First-principles data

Within r2SCAN+rVV10, BaSrAs$_2$ (space group P$\bar{6}$2m, #189) is found to have a 11 component of the elastic stiffness tensor in Voigt notation of 67.1 GPa, a 12 component of the elastic stiffness tensor in Voigt notation of 29.2 GPa, a 13 component of the elastic stiffness tensor in Voigt notation of 27.2 GPa, a 33 component of the elastic stiffness tensor in Voigt notation of 69.8 GPa and a 44 component of the elastic stiffness tensor in Voigt notation of 28.3 GPa.
Within DFT-r2SCAN, NaFe$_4$Sb$_{12}$ skutterudite is found to have a 11 component of the elastic stiffness tensor in Voigt notation of 164 GPa, a 12 component of the elastic stiffness tensor in Voigt notation of 24.1 GPa and a 44 component of the elastic stiffness tensor in Voigt notation of 41.0 GPa.
Within DFT-r2SCAN, Sc4FeZn (space group C2/c) (remark: elastically unstable) is found to have a 44 component of the elastic stiffness tensor in Voigt notation of 5.1 GPa, a 55 component of the elastic stiffness tensor in Voigt notation of 31.4 GPa, a 66 component of the elastic stiffness tensor in Voigt notation of 6.4 GPa, a 15 component of the elastic stiffness tensor in Voigt notation of 7.7 GPa, a 25 component of the elastic stiffness tensor in Voigt notation of -0.9 GPa and a 35 component of the elastic stiffness tensor in Voigt notation of -11.6 GPa.
Within r2SCAN+rVV10, CsCu$_3$TiSe$_4$ (space group P2$_1$/m, #11) is found to have a 11 component of the elastic stiffness tensor in Voigt notation of 81.8 GPa, a 12 component of the elastic stiffness tensor in Voigt notation of 28.8 GPa, a 13 component of the elastic stiffness tensor in Voigt notation of 19.4 GPa, a 22 component of the elastic stiffness tensor in Voigt notation of 53.6 GPa, a 23 component of the elastic stiffness tensor in Voigt notation of 8.5 GPa and a 33 component of the elastic stiffness tensor in Voigt notation of 36.7 GPa.
Cu$_2$CrSe$_4$ (space group P$\bar{4}$2m, #111) was studied in r2SCAN+rVV10, where its 11 component of the elastic stiffness tensor in Voigt notation equals 91.8 GPa, its 12 component of the elastic stiffness tensor in Voigt notation equals 17.7 GPa, its 13 component of the elastic stiffness tensor in Voigt notation equals 10.6 GPa, its 33 component of the elastic stiffness tensor in Voigt notation equals 35.0 GPa, its 44 component of the elastic stiffness tensor in Voigt notation equals 8.1 GPa and its 66 component of the elastic stiffness tensor in Voigt notation equals 17.4 GPa.
MnTa$_4$S$_8$ (space group P6$_3$/mmc, #194) was studied in DFT-r2SCAN, where its 11 component of the elastic stiffness tensor in Voigt notation equals 215 GPa, its 12 component of the elastic stiffness tensor in Voigt notation equals 59.2 GPa, its 13 component of the elastic stiffness tensor in Voigt notation equals 21.4 GPa, its 33 component of the elastic stiffness tensor in Voigt notation equals 86.3 GPa and its 44 component of the elastic stiffness tensor in Voigt notation equals 33.0 GPa.
Within DFT-r2SCAN, Pt$_3$In$_7$ (space group Im$\bar{3}$m, #229) is found to have a 11 component of the elastic stiffness tensor in Voigt notation of 180 GPa, a 12 component of the elastic stiffness tensor in Voigt notation of 65.2 GPa and a 44 component of the elastic stiffness tensor in Voigt notation of 43.2 GPa.
Within r2SCAN+U, MnGaO$_3$ (space group Cmcm, #63) is found to have a 11 component of the elastic stiffness tensor in Voigt notation of 367 GPa, a 12 component of the elastic stiffness tensor in Voigt notation of 152 GPa, a 13 component of the elastic stiffness tensor in Voigt notation of 110 GPa, a 22 component of the elastic stiffness tensor in Voigt notation of 285 GPa, a 23 component of the elastic stiffness tensor in Voigt notation of 110 GPa and a 33 component of the elastic stiffness tensor in Voigt notation of 288 GPa.
Within DFT-r2SCAN, BiIrTe (space group P213) is found to have a 11 component of the elastic stiffness tensor in Voigt notation of 242 GPa, a 12 component of the elastic stiffness tensor in Voigt notation of 59.0 GPa and a 44 component of the elastic stiffness tensor in Voigt notation of 65.2 GPa.
Na$_5$H$_7$Se$_4$O$_{18}$ (space group P$\bar{1}$, #2) was studied in DFT-r2SCAN, where its 11 component of the elastic stiffness tensor in Voigt notation equals 55.4 GPa, its 12 component of the elastic stiffness tensor in Voigt notation equals 21.1 GPa, its 13 component of the elastic stiffness tensor in Voigt notation equals 20.4 GPa, its 22 component of the elastic stiffness tensor in Voigt notation equals 59.3 GPa, its 23 component of the elastic stiffness tensor in Voigt notation equals 25.4 GPa and its 33 component of the elastic stiffness tensor in Voigt notation equals 70.9 GPa.
Within r2SCAN+rVV10, C$_{24}$H$_{24}$CuN$_6$O$_8$S$_2$ (space group P$\bar{1}$, #2) is found to have a 44 component of the elastic stiffness tensor in Voigt notation of 11.0 GPa, a 55 component of the elastic stiffness tensor in Voigt notation of 20.1 GPa, a 66 component of the elastic stiffness tensor in Voigt notation of 9.2 GPa, a 14 component of the elastic stiffness tensor in Voigt notation of 2.1 GPa, a 15 component of the elastic stiffness tensor in Voigt notation of -6.1 GPa and a 16 component of the elastic stiffness tensor in Voigt notation of -2.9 GPa.
Within DFT-r2SCAN, V2Ru5Si (space group Pbam) is found to have a 11 component of the elastic stiffness tensor in Voigt notation of 506 GPa, a 12 component of the elastic stiffness tensor in Voigt notation of 164 GPa, a 13 component of the elastic stiffness tensor in Voigt notation of 196 GPa, a 22 component of the elastic stiffness tensor in Voigt notation of 510 GPa, a 23 component of the elastic stiffness tensor in Voigt notation of 210 GPa and a 33 component of the elastic stiffness tensor in Voigt notation of 449 GPa.